{"compound": "clean Ru(0001) surface", "system": "bis(cyclopentadienyl)dimethylhafnium adsorbed on a full inhibitor layer of pyridine (bound by pyridine → pyridine*; 2.5 per nm²), less one molecule per cell,, supercell area of 1.57 nm²", "method": "transition-state theory on optB88-vdW//r2SCAN+rVV10", "remark": "not checked against measurements; with estimated vibrations", "molecular desorption activation energy from the local Arrhenius slope at 250 °C [eV]": 1.49, "common logarithm of k_des in s⁻¹ for the molecularly adsorbed species leaving intact at 150 °C": 2.6, "common logarithm of k_des in s⁻¹ for the molecularly adsorbed species leaving intact at 250 °C": 6.0, "common logarithm of k_des in s⁻¹ for the molecularly adsorbed species leaving intact at 350 °C": 8.3}
{"compound": "electron-impact dissociative attachment of YOBr gas forming YBr and O⁻", "method": "PBE0-D3(BJ)//ωB97X-D3(BJ)", "remark": "not checked against measurements", "0 K thermochemical threshold energy [eV]": 5.39}
{"compound": "α-cristobalite SiO₂(101) slab terminated by 4.9 single Si–OH groups per nm² of surface", "system": "etch step (*O)3SiH + H2O(g) → (*O)3Si(OH) + H2(g) (H2O replacing H), in-plane cell area of 1.63 nm²", "method": "HSE06-D3(BJ)//r2SCAN+rVV10 with a CCSD(T) cluster correction", "remark": "r2SCAN+rVV10 missed its lab check on barriers", "reaction barrier measured from the adsorbed initial state [eV]": 2.15, "saddle-point energy relative to the separated-reactant asymptote [eV]": 1.44, "reverse activation energy relative to the adsorbed products [eV]": 2.62}
{"compound": "gaseous TiHF3⁻", "system": "doublet, anion of: trifluorohydridotitanium", "method": "ωB97X-D3(BJ)", "Ti Hirshfeld charge [e]": 0.32, "H Hirshfeld charge [e]": -0.24, "lowest F Hirshfeld atomic charge [e]": -0.38, "most positive Hirshfeld charge on a single F atom [e]": -0.35, "Ti Hirshfeld spin population": 0.93, "H Hirshfeld spin population": 0.01}
{"compound": "one Re atom on substrate-free graphene with a hexagonal six-atom vacancy whose 6 undercoordinated edge atoms are exchanged for N", "method": "RPBE on r2SCAN+rVV10 geometries", "remark": "the same calculation in r2SCAN+rVV10 missed its lab check; a second code binds it more weakly", "binding energy at the most stable site, relative to the free atom (positive = bound) [eV]": 3.64}
{"compound": "appearance of I⁺ from gaseous PdI₂ under electron impact (co-products: PdI + 2 e⁻)", "method": "PBE0-D3(BJ)//ωB97X-D3(BJ)", "remark": "not checked against measurements; includes a large, rough spin-orbit shift", "0 K thermochemical threshold energy [eV]": 11.98}
{"compound": "dissociation of adsorbed SiCl₃CH₃ into adsorbed CH₃ and SiCl₃ on the Si-terminated TaSi₂(101̄2) surface", "method": "harmonic transition-state theory on r2SCAN+rVV10//rev-vdW-DF2", "remark": "the same calculation in rev-vdW-DF2 missed its lab check on barriers", "base-10 logarithm of the forward reaction rate constant in s⁻¹ at 200 °C": -6.1, "base-10 logarithm of the forward reaction rate constant in s⁻¹ at 300 °C": -3.0, "base-10 logarithm of the forward reaction rate constant in s⁻¹ at 400 °C": -0.7, "log10 of the reverse rate constant in s⁻¹ at 300 °C, per site at unit coverages": -7.0, "log10 γ at 300 °C, γ = reaction probability per gas-surface collision": -15.6}
{"compound": "amorphous InGaZnO4 of low density (4.75 g/cm³)", "system": "O atom (bonded to 1 In and 2 Ga at 1.85 to 2.15 Å), defect-free, quenched sample 5", "method": "HSE06 on r2SCAN geometries", "remark": "such values missed their lab check; a learned potential made the glass", "¹⁷O quadrupole coupling C_Q (eQV_zz/h) [MHz]": 5.52}